Computed values

Crystal & Symmetry & Method & Remark & Result \\
\hline
BiIn$_4$ & C2/m & r2SCAN+rVV10 & metallic, and in good metals electrons carry most of the heat & bulk modulus divided by modulus of rigidity 6.56; compressional wave velocity 2.50 km/s; transverse wave speed c$_T$ 0.89 km/s; mean acoustic wave velocity 1.01 km/s; Debye temperature T$_D$ 100 K; κ$_{min}$ 0.26 W/m·K \\
U$_3$CdCs$_4$O$_{12}$ & Im-3m & r²SCAN & - & mean Bader charge on cesium atoms 0.84 e; mean Bader charge on cadmium atoms 1.37 e; mean Bader charge on uranium atoms 2.96 e; mean Bader charge on oxygen atoms -1.14 e \\